Calculated properties

crystal	space group	case	theory	result
HfSnSe4	P21/m	atomically thin sheet, 2 monolayers	HSEsol	electron affinity (EA) 5.12 eV
(110) RhNiAl2 surface	Fm-3m	8.3 Å thick film	r2SCAN	work function φ 4.94 eV
Mg4SbAsN	Cmcm	-	PET-OMAD-S (machine-learned potential)	average volume per atom 18.2 Å³ per atom
IrAg2CuAl4	P3m1	gold substituting for iridium (AuIr), 1-in-4 replacement	SG4	DOS within ~0.4 eV of E_F 0.217 states/eV per atom